Simulation summary

r²SCAN gives intermetallic Li3Zn2 (R-3m, no. 166) an Im ε_inter at ħω = 3 eV of 2.0 and an Im ε_inter at ħω = 5 eV of 3.5.

r²SCAN gives intermetallic La2Mg6Ga3 (P-62m, no. 189) a ρλ product along the least favorable axis of 30.8 ×10⁻¹⁶ Ω m².

r²SCAN predicts that intermetallic Y3Ag2Zn4 (C2/m, no. 12) has a volume per atom of 20.7 Å³ per atom.

HSE06 predicts that intermetallic LaCo4Cu (P-6m2, no. 187) has a calculated bandgap of 0.00 eV.

r2SCAN+rVV10 gives C18H18Eu2N2O22 (P-1) an in-plane effective electron mass m*e,∥ of 18 mₑ, an n-type DOS effective mass of 8.8 mₑ, a 300 K effective density of conduction-band states NC of 6.5e+20 cm⁻³, a gap to the next-higher conduction band in the same spin channel of 0.00 eV, an absolute energy difference between the majority- and minority-spin conduction band edges of 2.51 eV and a hole effective mass mh* of 9.0 mₑ.

r²SCAN gives intermetallic Sc3HfPd4 (R-3m, no. 166) an electric field gradient Vzz at Hf of 1.11 ×10²¹ V/m², an EFG asymmetry parameter η at the Hf site of 0.00, an unsigned quadrupole coupling constant (QCC) of Hf of 90.2 MHz and a highest NQR transition frequency for Hf of 19.3 MHz.

r²SCAN predicts that intermetallic Sr3AgZn (P21/m, no. 11) has a bulk modulus K of 22 GPa.

GW (G₀W₀@r2SCAN) predicts that magnesium cadmium telluride (MgCd3Te4) (Amm2, no. 38) has a calculated direct band gap of 2.21 eV, a VBM quasiparticle weight Z of 0.78, a QP weight at the CBM of 0.80, a calculated electronic band gap Eg with SOC included of 1.96 eV and a calculated smallest direct gap including spin–orbit coupling (SOC) of 1.96 eV.

HSE06 predicts that SrEu(CN2)Cl2 (Cm, no. 8) has a calculated bandgap of 3.23 eV.

r²SCAN gives NiInGa (F-43m) an intraband plasma frequency of 8.03 eV, a root-mean-square Fermi velocity of 10.1 ×10⁵ m/s and a bulk resistivity × electron mean free path of 7.80 ×10⁻¹⁶ Ω m².

r²SCAN predicts that thallium indium oxide (TlInO2) (R-3m, no. 166) has a shortest In–O bond length of 2.22 Å and a shortest Tl–O bond length of 2.86 Å.

r²SCAN gives intermetallic PdPt12Cu3 (P4/mmm, no. 123) a mean atoms-in-molecules (AIM) charge on Pd of 0.18 e, a mean atoms-in-molecules (AIM) charge on Pt of -0.14 e and a mean atoms-in-molecules (AIM) charge on Cu of 0.51 e.